V2Ir3Al in P4/mmm, Ge substituting for Al, 1 in 4 by r2SCAN+SOC -> substitution energy 1.8 eV
Y3RhPd2InSn2 in Amm2, (010) surface, 13.3 Å film by SevenNet-0 (machine-learned potential) -> surface energy 1.0 J/m^2
HgAg2GeS3Se in Cm, (010) facet, t_film = 4.0 Å by rMS-RPBEl (remark: doubtful: it includes the strain energy of another functional's geometry) -> surface energy 0.1 J/m^2
CuPdSr3, film, in (010) orientation,, ca. 8 Å thick, in the ordered crystal's own setting by hybrid DFT (HSE06) -> calculated bandgap 0.0 eV
In6Ga12As3Bi2Sb13 in Cm, pair in the close arrangement by DFT (LDA) (remark: doubtful: it includes the strain energy of another functional's geometry) -> defect pairing energy (negative when pairing is favourable) -0.052 eV
GaAl3Te10 in Cm by r2SCAN+rVV10 (remark: doubtful) -> direction-averaged hole mass mh (harmonic mean) 0.489 mₑ
NiCs2Br5 in I4mm, (100) facet, t_film = 11.3 Å by DFT (r2SCAN) -> mean nearest-neighbour distance 2.715 Å, separation of the film's two opposite outermost atomic planes 10.87 Å, shortest interatomic distance 2.362 Å
Y6Mg2C in C2/m, (001) facet, t_film = 22.7 Å by v2-sregTM -> calculated bandgap 0.0 eV
CuS2C2O6F6 in P-1 by HSE06+D3(BJ) -> net magnetic moment μ 0.1 Bohr magnetons per atom
Ti3FeAl3Si2 in P31m, Ni substituting for Si, 1 in 6 by rMS-RPBEl -> density of states within about 0.4 eV of the Fermi energy 0.603 states/eV per atom
SnCd2O4 in Pbam, Co_{Sn} defect, 1/4 substitution by hybrid DFT (HSE06) -> calculated largest Eg near the Fermi energy 2.232 eV, calculated energy gap between occupied and unoccupied states 2.232 eV, net spin magnetic moment per cell 1 μB, largest local magnetic moment (spin contribution) 1.129 μB
MoV3 in Immm by MACE-MPA-0 (machine-learned potential) -> VRH shear modulus G 46.44 GPa, VRH Young's modulus 129.9 GPa, Poisson's ratio (Hill) 0.399, polycrystalline longitudinal elastic wave velocity vl 6.115 km s⁻¹, shear sound speed (polycrystalline) 2.512 km s⁻¹, Debye temperature from elastic constants 350.9 K
CuCo7 in Fm-3m, Au_{Cu} defect, 1/4 substitution by MACE-MPA-0 (machine-learned potential) -> substitution energy 0.5 eV
Fe3MnGd4Si4 in I-42m by DFT-PBEsol -> density of states within about 0.4 eV of the Fermi energy 0.988 states/eV per atom, degree of spin polarisation around EF -14.57 %, largest local magnetic moment (spin contribution) 6.864 μB, mixing energy relative to GdMnSi and GdFeSi in the P4/nmm structure 10.22 meV/atom
double perovskite MoFeSr2O6 in I4/m, (100) facet, t_film = 5.5 Å by hybrid DFT (HSE06) (remark: doubtful: it includes the strain energy of another functional's geometry) -> surface energy 0.8 J/m^2
W3MoZr2O16 in P1 by DFT (r2SCAN) -> median energy of optical transitions 7.364 eV, mixing energy relative to ZrMo2O8 and ZrW2O8 in the C2/c structure 1.151 meV/atom
GaRh2LaGe in I4mm, Si_{Ga} defect, 1/5 substitution by r2SCAN+SOC -> density of states within about 0.4 eV of the Fermi energy 0.469 states/eV per atom
Y2RuIn3 in P63/mmc by DFT-PBEsol (remark: without LO-TO splitting) -> ω_max(Γ) 244 1/cm
Ni3PdGeSi3 in R3, Vac_{Si}[0] defect, 32 atoms/cell by r2SCAN-L (remark: doubtful: the average over energy may be far from the value at the Fermi level itself, and can even change the other way) -> density of states within about 0.4 eV of the Fermi energy 0.392 states/eV per atom
AlCu2Ba in R-3m, (11-20) facet, t_film = 12.8 Å by DFT (r2SCAN) -> mean nearest-neighbour distance 2.639 Å, separation of the film's two opposite outermost atomic planes 11.81 Å, shortest interatomic distance 2.421 Å
Pd6Sc3In2Y in Immm by r2SCAN+D3(BJ)-ATM -> E_form -0.9 eV atom⁻¹
α-BiLi, Ge_{Bi} defect, 1/16 substitution by DFT-PBEsol -> density of states within about 0.4 eV of the Fermi energy 0.335 states/eV per atom
TaHf2Se6 in R-3 by r2SCAN+rVV10 -> E_form -1.3 eV atom⁻¹
Pt3NiO8 in P-3m1 by BEEF-vdW (remark: doubtful: it relaxed to a cell whose proportions differ from the given one's by over 8%) -> E_form -0.5 eV atom⁻¹